Computed values

r2SCAN predicts that Ga2AlPAs2 (space group I-4m2) (remark: doubtful) has a conduction-band effective mass of 0.33 m_e.
r2SCAN gives monoclinic InAlGa2S6 (space group Cm, no. 8) a conduction-band effective mass of 0.18 m_e.
r2SCAN gives cubic LiAgS (space group F-43m, no. 216) a conduction-band effective mass of 0.11 m_e.
PBEsol+U predicts that orthorhombic Zn2ZrO4 (space group Imma, no. 74) has a conduction-band effective mass of 0.33 m_e.
r2SCAN gives tetragonal AgCaSbO4 (space group I-4, no. 82) a conduction-band effective mass of 0.49 m_e.
BEEF-vdW predicts that monoclinic Zn2HgAsI3 (space group Pm, no. 6) has a conduction-band effective mass of 0.14 m_e.
rVV10 gives monoclinic PbB2SO2F2 (space group Cm, no. 8) a conduction-band effective mass of 0.54 m_e.
mBJ gives monoclinic CuCdInS3 (space group Cm, no. 8) a conduction-band effective mass of 0.19 m_e.
r2SCAN gives Ag3ScIn2Se6 (space group C2/m) a conduction-band effective mass of 0.18 m_e.
r2SCAN predicts that Cd3SnSeTe3 (space group R3m) has a conduction-band effective mass of 0.24 m_e.
PBEsol predicts that MgCd3Hg2S6 (space group P3m1) has a conduction-band effective mass of 0.08 m_e.
PBEsol predicts that tetragonal LaLuCu2O2S2 (space group P4mm, no. 99) has a conduction-band effective mass of 0.33 m_e.
TM gives ScInN2 (space group R3m) a conduction-band effective mass of 0.18 m_e.
r2SCAN+D3(BJ)-ATM predicts that monoclinic Cs2ScInTe4 (space group C2, no. 5) has a conduction-band effective mass of 0.64 m_e.
LDA predicts that tetragonal Ca2MoSeO8 (space group I-4, no. 82) (remark: doubtful) has a conduction-band effective mass of 5.35 m_e.
PBEsol predicts that Pb5Te3SSe (space group Cm) (remark: doubtful) has a conduction-band effective mass of 0.12 m_e.